DFT results

Q: What does EAM (force field) give for CoPt3Ni2 (space group C2/m, #12) (remark: without LO-TO splitting)?
A: The ω_max(Γ) is 243 cm-1.

Task: estimate the DFT (PBEsol) result for Fe2Ir (space group C2/m) (remark: doubtful: it relaxed to a cell whose proportions differ from the given one's by over 8%; without LO-TO splitting).
Answer: ω_max(Γ) 311 cm-1

Q: What does PET-OMAD-S (machine-learned potential) give for Pd8SbP2 (space group C2/m, #12) (remark: without LO-TO splitting)?
A: The ω_max(Γ) is 362 cm-1.

Q: What does MACE-MPA-0+D3(BJ) (machine-learned potential) give for SrCaZnP2 (space group Cmc2_1, #36) (remark: without LO-TO splitting)?
A: The ω_max(Γ) is 294 cm-1.

Task: estimate the SevenNet-0+D3(BJ) (machine-learned potential) result for PbMn2Br6 (space group C2/m) (remark: without LO-TO splitting).
Answer: ω_max(Γ) 182 cm-1

Task: estimate the MACE-MPA-0 (machine-learned potential) result for Co4CuSe8 (space group F-43m, #216) (remark: without LO-TO splitting).
Answer: ω_max(Γ) 253 cm-1

Task: estimate the MACE-MPA-0+D3(BJ) (machine-learned potential) result for BaCuBiSe3 (space group P2_1/m, #11) (remark: without LO-TO splitting).
Answer: ω_max(Γ) 182 cm-1

Task: estimate the SevenNet-l3i5 (machine-learned potential) result for Fe5Co3Pt2 (space group P4/mmm, #123) (remark: without LO-TO splitting).
Answer: ω_max(Γ) 273 cm-1

Task: estimate the DFT (PBEsol) result for BeZnTe2 (space group P3m1) (remark: without LO-TO splitting).
Answer: ω_max(Γ) 461 cm-1

Task: estimate the PET-MAD-S 1.6 (machine-learned potential) result for K2NaNbSe4 (space group I-42m, #121) (remark: without LO-TO splitting).
Answer: ω_max(Γ) 308 cm-1

Task: estimate the DFT (PBEsol) result for Mg2ScPd2 (space group P-3m1, #164) (remark: without LO-TO splitting).
Answer: ω_max(Γ) 279 cm-1

Q: What does DFT (PBEsol) give for La3SnSb2 (space group Immm, #71) (remark: without LO-TO splitting)?
A: The ω_max(Γ) is 141 cm-1.

Task: estimate the SevenNet-0 (machine-learned potential) result for Ag3SeF2 (space group Immm, #71) (remark: doubtful: it relaxed to a cell whose proportions differ from the given one's by over 8%; without LO-TO splitting).
Answer: ω_max(Γ) 231 cm-1

Task: estimate the DFT (PBEsol) result for FrNbF6 (space group R-3, #148) (remark: without LO-TO splitting).
Answer: ω_max(Γ) 657 cm-1

Task: estimate the MACE-MPA-0 (machine-learned potential) result for KTlCdSnTe4 (space group I222) (remark: without LO-TO splitting).
Answer: ω_max(Γ) 167 cm-1

Task: estimate the DFT (PBEsol) result for Ca2In3 (space group Fdd2, #43) (remark: without LO-TO splitting).
Answer: ω_max(Γ) 177 cm-1

Task: estimate the MACE-MPA-0 (machine-learned potential) result for Mn2Fe3Al3 (space group Immm, #71) (remark: without LO-TO splitting).
Answer: ω_max(Γ) 356 cm-1

Q: What does DFT (PBEsol) give for RhZn2Ga (space group P6_3/mmc, #194) (remark: without LO-TO splitting)?
A: The ω_max(Γ) is 265 cm-1.

Task: estimate the PET-OMAD-S (machine-learned potential) result for Pb3SSe2 (space group P2_1/m, #11) (remark: without LO-TO splitting).
Answer: ω_max(Γ) 176 cm-1

Task: estimate the r2SCAN meta-GGA result for CoPt5Cu4 (space group P4/mmm) (remark: without LO-TO splitting).
Answer: ω_max(Γ) 247 cm-1

Task: estimate the DFT (PBEsol) result for ScHfZn2 (space group P4/mmm, #123) (remark: without LO-TO splitting).
Answer: ω_max(Γ) 215 cm-1

Task: estimate the r2SCAN meta-GGA result for Ca2Pd6Si (space group R-3m) (remark: without LO-TO splitting).
Answer: ω_max(Γ) 431 cm-1

Q: What does DFT (PBEsol) give for Rh5Ni (space group P4/mmm, #123) (remark: without LO-TO splitting)?
A: The ω_max(Γ) is 257 cm-1.

Q: What does DFT (PBEsol) give for RbO4Br (space group Pnma) (remark: without LO-TO splitting)?
A: The ω_max(Γ) is 908 cm-1.

Q: What does DFT (PBEsol) give for TiBi2 (space group Fddd, #70) (remark: without LO-TO splitting)?
A: The ω_max(Γ) is 234 cm-1.

Task: estimate the DFT (PBEsol) result for Hg2SSe (space group I-42d, #122) (remark: without LO-TO splitting).
Answer: ω_max(Γ) 263 cm-1

Task: estimate the PET-OMat-S (machine-learned potential) result for VAl12 (space group Im-3, #204) (remark: without LO-TO splitting).
Answer: ω_max(Γ) 333 cm-1

Q: What does EAM (force field) give for PtPd3Ni4 (space group I4/mmm, #139) (remark: without LO-TO splitting)?
A: The ω_max(Γ) is 256 cm-1.

Q: What does DFT (PBEsol) give for V4Pd (space group Fmmm, #69) (remark: without LO-TO splitting)?
A: The ω_max(Γ) is 269 cm-1.

Q: What does DFT (PBEsol) give for Cs2Cd2SnTe4 (space group C2/m, #12) (remark: without LO-TO splitting)?
A: The ω_max(Γ) is 159 cm-1.

Q: What does DFT (PBEsol) give for Ti2VO6 (space group Pnnm, #58) (remark: without LO-TO splitting)?
A: The ω_max(Γ) is 715 cm-1.

Task: estimate the DFT (PBEsol) result for RhNiSi4 (space group R-3m, #166) (remark: without LO-TO splitting).
Answer: ω_max(Γ) 380 cm-1